Within optB88-vdW, MnAu₂Sn₆(001) (Immm) (14.3 Å thick) is found to have an E_vac − EF of 4.42 eV.
The (010) surface of MnCr2TeO8 (Cmmm) (9.6 Å film) was studied in r2SCAN (remark: not the ground state), where its E_vac − EF equals 6.41 eV.
Zr₃IrRh₂Zn₃(101̄0) (P6̄2m) (12.6 Å thick) was studied in PBEsol, where its E_vac − EF equals 4.02 eV.
CaNi₂Cu₄(101) (I4/mmm) (3.8 Å thick) was studied in r2SCAN, where its E_vac − EF equals 4.77 eV.
MnFe₄(0001) (R3̄m) (12.1 Å thick) was studied in optPBE-vdW, where its E_vac − EF equals 4.36 eV.
Mg₆IrPd₂(0001) (P3̄m1) (8.5 Å thick) was studied in r2SCAN, where its E_vac − EF equals 3.04 eV.
Within r2SCAN+D3(BJ)-ATM, Hf₄C₂SbAs(112̄0) (P6̄m2) (6.7 Å thick) is found to have an E_vac − EF of 3.83 eV.
Ca₃NiIn₃Ge₂(101̄0) (P6̄2m) (12.6 Å thick) was studied in r2SCAN+rVV10, where its E_vac − EF equals 3.30 eV.
Ti₄Co₅Ag(110) (P4/mmm) (4.2 Å thick) was studied in PBEsol, where its E_vac − EF equals 4.17 eV.
Within TM, Sr₂Ag₆In(112̄0) (P3̄m1) (12.3 Å thick) is found to have an E_vac − EF of 3.74 eV.
The (100) surface of WGe2 (Pnma) (6.4 Å film) was studied in r2SCAN, where its E_vac − EF equals 4.95 eV.
The (10-10) surface of IrNi5 (P-62m) (11.3 Å film) was studied in HSE03 (remark: doubtful), where its E_vac − EF equals 3.95 eV.